Simulation summary

According to PBEsol on HSE06 geometries, a titanium–sulfur defect pair (Ti_Hf–S_O) in monoclinic hafnium(IV) oxide (charge -1, spin 1/2, on the O site with 3 Hf at a mean 2.08 Å, about C1 symmetry, nucleus: O with 1 Ti at 1.91 Å and 2 Hf at 2.03 to 2.12 Å, 1.91 Å from the atom with the most spin) has a Fermi contact hyperfine coupling a_iso of ¹⁷O of 4.41 MHz, an A_dip(¹⁷O) (A∥ = A_iso + 2A_dip) of 0.52 MHz, a ¹⁷O nuclear quadrupole coupling e²Qq/h of -0.75 MHz and an integrated spin magnetization in the atom's Voronoi volume of 0.000 electrons.
According to HSE, gold substituting for zirconium in monoclinic zirconium(IV) oxide (P2_1/c, no. 14) (charge 0, spin 1/2, about C1 symmetry, nucleus: O with 3 Zr at 2.08 to 2.18 Å, 2.71 Å from the atom with the most spin) (remark: this charge is never the stable one) has a Fermi contact hyperfine coupling a_iso of ¹⁷O of -3.18 MHz, an A_dip(¹⁷O) (A∥ = A_iso + 2A_dip) of -3.83 MHz, a ¹⁷O nuclear quadrupole coupling e²Qq/h of 1.04 MHz, an asymmetry parameter η of 0.62, an integrated spin magnetization in the atom's Voronoi volume of 0.020 electrons and a s-projected spin magnetization within the atom's PAW sphere of 0.001 electrons.
According to r²SCAN on HSE06 geometries, an oxygen–hafnium defect pair (O_i–Hf_Al) in α-aluminum(III) oxide (R-3c, no. 167) (charge 0, spin 1/2, about C1 symmetry, nucleus: O with 3 Al at 1.84 to 1.98 Å and 1 O at 1.88 Å, with the most spin) (remark: this charge is never the stable one; in a test radical the isotropic part was over 25% off the all-electron value) has a Fermi contact hyperfine coupling a_iso of ¹⁷O of -88.1 MHz and an A_dip(¹⁷O) (A∥ = A_iso + 2A_dip) of -89.6 MHz.